First-principles data

[hybrid DFT (HSE06)] quartz (silicon(IV) oxide) (P3221, no. 154), (C_O + Li_i) complex, charge 0, spin 1/2, about C1 symmetry, nucleus: Si with 3 O at 1.61 to 1.62 Å and 1 C at 1.83 Å, 1.83 Å from the atom with the most spin: atomic spin population (Voronoi partitioning) = 0.014 electrons, local s-channel spin population (PAW-sphere projection) = -0.005 electrons, PAW-sphere p spin population of the atom = -0.005 electrons, d-orbital spin population in the atom's PAW sphere = 0.007 electrons
[PBEsol on r2SCAN geometries] an extra Sc atom in porous organosilicate glass (SiCOH) with two methyl groups to three Si, Fermi level at mid-gap (remark: not checked against measurements; the glass is a bond-switching model; a higher charge may be more stable): energetically favoured charge state = 1 e
[HSE06//r2SCAN+rVV10] Au on 1L 1T-HfSe2 (one adsorbed atom) (remark: the same calculation in r2SCAN+rVV10 missed its lab check on barriers; the program warned about an electronic state; may depend on the cell and k-mesh): Ed (hopping, easiest direction) = 0.168 eV
[DFT (LDA)] R-type H-WTe2 homobilayer undergoing interlayer translation from AbA BcB to AbA CaC registry, bottom-up stacking notation, uppercase anions (remark: not checked against measurements): second-order 2D elastic constant C11 of a single sheet = 101.7 N/m, second-order 2D elastic constant C12 of a single sheet = 15.6 N/m